Within HISS, rhombohedral Ge₃Bi₂S₆ (space group R3m) is found to have a computed band gap of 0.00 eV.